Calculated properties

Formula  Space group  System  Theory  Remark  Result
C1 Lu4 S2  Cmmm  -  MS-B86bl  doubtful: it includes the strain energy of another functional's geometry  formation energy -1.22 eV/atom
Nb1 P2  C2/m  under uniaxial strain of +2.4% in the [010] direction  r2SCAN+rVV10  -  volume 16.2 Å³/atom